DFT results

Calculations on an inhibitor layer of (dimethylamino)dimethyl(octyl)silane (bound by SiMe2(nOct)(NMe2) + H* → SiC10H23* + C2H7N) on amorphous HfO<sub>2</sub> with 6.7 OH/nm² (1.19 nm² supercell, coverage of 0.8 molecules/nm²) with r2SCAN+rVV10 (remark: one patch of a glass that a learned potential made; sensitive to the site; this layer may not form) yield a covered area fraction (van der Waals spheres) of 0.56, a largest opening diameter of 4.8 Å and a mean height of the topmost atoms of the molecules above the surface of 4.6 Å.